Calculated properties

Formula & Space group & Method & Result & experiment \\
\hline
Bi$_2$O$_2$Se & P$\bar{3}$m1, no. 164 & DFT (r2SCAN) & density 9.05 g/cm³; energy above competing phases 72 meV/atom; cohesive energy 3.53 eV/atom & - \\
MnLi$_3$O$_4$ & Pmn2$_1$, no. 31 & DFT (r2SCAN) & density 2.81 g/cm³; energy above competing phases 2 meV/atom; cohesive energy 4.49 eV/atom & - \\
FeLiO$_2$ & Cccm, no. 66 & DFT (r2SCAN) & density 4.41 g/cm³; cohesive energy 4.87 eV/atom & FeLiO2 (cubic, Fm-3m): density = 4.368 g/cm³ (single crystal) \\
Sn$_2$La$_3$Si & Cmcm, no. 63 & DFT (r2SCAN) & density 6.26 g/cm³; energy above competing phases 36 meV/atom; cohesive energy 4.68 eV/atom; states at Fermi level 0.68 per eV per atom & - \\
FeAlO2 & R-3m & r²SCAN+U & density 4.65 g/cm³; energy above competing phases 209 meV/atom; states at Fermi level 0.06 per eV per atom & - \\
Ni$_9$Mg$_2$Y & R$\bar{3}$m, no. 166 & DFT (r2SCAN) & density 7.08 g/cm³; energy above competing phases -4 meV/atom; cohesive energy 4.35 eV/atom; states at Fermi level 0.67 per eV per atom & - \\
RuMnOCl$_4$ & C2/c, no. 15 & r²SCAN+U & density 3.58 g/cm³ & - \\
Mn$_2$RbP$_2$ & I4/mmm, no. 139 & DFT (r2SCAN) & density 3.81 g/cm³; cohesive energy 3.47 eV/atom; states at Fermi level 0.458 per eV per atom & - \\
DyB₃O₆ & C2/c & r²SCAN+rVV10 & density 4.89 g/cm³; energy above competing phases 80 meV/atom & - \\
HgIBr & Cmc21 & r²SCAN+D4 & density 6.07 g/cm³; energy above competing phases 5 meV/atom & - \\
Cu$_2$O$_4$Se & C2/m, no. 12 & DFT (r2SCAN) & density 4.83 g/cm³; energy above competing phases 32 meV/atom; cohesive energy 3.85 eV/atom & - \\
monoclinic WO$_2$ & P2$_1$/c, no. 14 & DFT (r2SCAN) & density 10.77 g/cm³; energy above competing phases 2 meV/atom; cohesive energy 6.64 eV/atom; states at Fermi level 0.13 per eV per atom & density = 10.8 g/cm³ (monoclinic, 298 K), cohesive energy = 6.71 eV per atom (heats of formation) \\
Zr$_2$EuCaO$_6$ & Pmc2$_1$, no. 26 & DFT (r2SCAN) & density 5.87 g/cm³; energy above competing phases 4 meV/atom; cohesive energy 6.85 eV/atom & - \\
Mn4As3O & Pm & DFT (r2SCAN) & density 5.79 g/cm³; energy above competing phases 134 meV/atom; cohesive energy 3.72 eV/atom; states at Fermi level 0.43 per eV per atom & - \\
NiMnVO4 & Imma & r²SCAN+U & density 5.01 g/cm³ & - \\
CoVO4 & I41md & r²SCAN+U & density 5.22 g/cm³; energy above competing phases 76 meV/atom & - \\
WCoTlKO$_6$ & Imm2, no. 44 & r²SCAN+U & density 7.80 g/cm³; states at Fermi level 0.168 per eV per atom & - \\
BaAuBi & P63/mmc & hybrid DFT (HSE06) & density 9.10 g/cm³; energy above competing phases -136 meV/atom & - \\
Fe$_4$KS$_5$ & C2/m, no. 12 & DFT (r2SCAN) & density 2.90 g/cm³; energy above competing phases 0 meV/atom; cohesive energy 4.19 eV/atom & - \\
ScBC & P6$_3$/mmc, no. 194 & DFT (r2SCAN) & density 4.20 g/cm³; cohesive energy 6.61 eV/atom; states at Fermi level 0.12 per eV per atom & - \\
Ca2BeReN4 & I-4 & r²SCAN+rVV10 & density 5.50 g/cm³; energy above competing phases 114 meV/atom; cohesive energy 5.32 eV/atom & - \\
Ir$_2$Eu$_2$AsP & Pmc2$_1$, no. 26 & DFT (r2SCAN) & density 10.53 g/cm³; cohesive energy 5.22 eV/atom; states at Fermi level 1.05 per eV per atom & - \\
WTe$_2$ & C2/m, no. 12 & r²SCAN+rVV10 & density 9.21 g/cm³; cohesive energy 4.58 eV/atom; states at Fermi level 0.15 per eV per atom & WTe2 (Pmn21): density = 9.43 g/cm³ \\
MnNaAsO$_4$ & R$\bar{3}$, no. 148 & r²SCAN+U & density 3.56 g/cm³ & - \\